{"formula": "Hg2N3S2Sc6", "sg": "P-3m1, no. 164", "xc": "r2SCAN", "volume [Å³/atom]": 15.7}